Computed values

gas-phase DEA reaction CH2SiH3 + e⁻ → SiH3CH + H⁻, parent molecule: silylmethyl radical by PBE0-D3(BJ)//ωB97X-D3(BJ) (remark: not checked against measurements) → thermochemical threshold energy at 0 K 3.74 eV
fragmentation of an isolated WO2(NH2) molecule into WO2⁻ and NH2 upon electron attachment by ωB97M-V//ωB97X-D3(BJ) (remark: not checked against measurements) → thermochemical threshold energy at 0 K 2.49 eV